Q: What does r2SCAN give for Sr2HfGeO6 (Fm-3m)?
A: The frequency of the lowest Γ-point optical mode (negative values denote imaginary frequencies) is -77.60 cm^-1.

Task: estimate the PET-OMat-S (machine-learned potential) result for HfTiS4 (Pc).
Answer: frequency of the lowest Γ-point optical mode (negative values denote imaginary frequencies) 76.93 cm^-1

Task: estimate the MACE-MPA-0 (machine-learned potential) result for TaMo2W4Al (P4/mmm).
Answer: frequency of the lowest Γ-point optical mode (negative values denote imaginary frequencies) 102.9 cm^-1

Task: estimate the PBEsol result for Al4SeS3 (Pm).
Answer: frequency of the lowest Γ-point optical mode (negative values denote imaginary frequencies) 64.99 cm^-1

Q: What does GFN1-xTB (tight binding) give for InGaPAs (R3m) (+0.5% biaxial strain in the (0001) plane)?
A: The frequency of the lowest Γ-point optical mode (negative values denote imaginary frequencies) is 35.44 cm^-1.

Task: estimate the MACE-MPA-0 (machine-learned potential) result for Mn2Co4GaSn (R-3m).
Answer: frequency of the lowest Γ-point optical mode (negative values denote imaginary frequencies) 117.2 cm^-1

Q: What does LDA give for InGaNAs (P3m1)?
A: The frequency of the lowest Γ-point optical mode (negative values denote imaginary frequencies) is 37.81 cm^-1.

Q: What does LDA give for Pt2NiZn (C2/m)?
A: The frequency of the lowest Γ-point optical mode (negative values denote imaginary frequencies) is 112.8 cm^-1.

Q: What does PBEsol give for Ti2Al3 (R-3m)?
A: The frequency of the lowest Γ-point optical mode (negative values denote imaginary frequencies) is 45.67 cm^-1.

Task: estimate the MACE-MPA-0 (machine-learned potential) result for Ba2CaTa3O9 (P4/mmm).
Answer: frequency of the lowest Γ-point optical mode (negative values denote imaginary frequencies) -110.0 cm^-1

Task: estimate the MACE-MPA-0 (machine-learned potential) result for Mg2HgZnO4 (P4mm).
Answer: frequency of the lowest Γ-point optical mode (negative values denote imaginary frequencies) 48.33 cm^-1

Q: What does PBEsol give for CaMgFeH6 (F-43m)?
A: The frequency of the lowest Γ-point optical mode (negative values denote imaginary frequencies) is 182.4 cm^-1, the direction-averaged optical dielectric constant is 5.431, the polarization-averaged long-wavelength refractive index is 2.330 and the optical birefringence (extraordinary minus ordinary) is 0.000.

Task: estimate the Stillinger-Weber (force field) result for Hg3Zn3SeTe5 (P3m1).
Answer: frequency of the lowest Γ-point optical mode (negative values denote imaginary frequencies) 21.34 cm^-1

Q: What does EAM (force field) give for Fe2Co3Pt (Cmmm)?
A: The frequency of the lowest Γ-point optical mode (negative values denote imaginary frequencies) is 67.24 cm^-1.

Q: What does GFN1-xTB (tight binding) give for SnSi7 (Amm2) (+2% biaxial strain in the (001) plane)?
A: The frequency of the lowest Γ-point optical mode (negative values denote imaginary frequencies) is 48.41 cm^-1.

Q: What does PET-OMAD-S (machine-learned potential) give for LT-TiPtGe (+0.8% uniaxial strain along [001])?
A: The frequency of the lowest Γ-point optical mode (negative values denote imaginary frequencies) is 197.3 cm^-1.

Q: What does r2SCAN give for PbSrSn2O6 (Fm-3m)?
A: The frequency of the lowest Γ-point optical mode (negative values denote imaginary frequencies) is -169.3 cm^-1.

Q: What does GFN1-xTB (tight binding) give for 4H-Ge (P63/mmc) (+3% biaxial strain in the (10-10) plane, other dimensions held)?
A: The frequency of the lowest Γ-point optical mode (negative values denote imaginary frequencies) is 43.27 cm^-1.

Task: estimate the PET-MAD-S 1.6 (machine-learned potential) result for ZrTiV2Si4 (Pmmm).
Answer: frequency of the lowest Γ-point optical mode (negative values denote imaginary frequencies) -95.76 cm^-1

Task: estimate the AM05 result for L12 AuCu3 (+3% uniaxial strain along [001]).
Answer: frequency of the lowest Γ-point optical mode (negative values denote imaginary frequencies) 106.2 cm^-1

Task: estimate the LDA result for TiNiSi4 (R-3m).
Answer: frequency of the lowest Γ-point optical mode (negative values denote imaginary frequencies) 160.5 cm^-1

Task: estimate the MACE-MPA-0+D3(BJ) (machine-learned potential) result for Ca3SiSe (Imma).
Answer: frequency of the lowest Γ-point optical mode (negative values denote imaginary frequencies) -55.70 cm^-1

Q: What does PBE+D3 give for alpha-LiFeO2-type LiInO2 (-3.6% biaxial strain in the (001) plane, other dimensions held)?
A: The frequency of the lowest Γ-point optical mode (negative values denote imaginary frequencies) is 106.5 cm^-1.

Task: estimate the MACE-MPA-0 (machine-learned potential) result for Ru4SiGe (P-6m2).
Answer: frequency of the lowest Γ-point optical mode (negative values denote imaginary frequencies) -93.25 cm^-1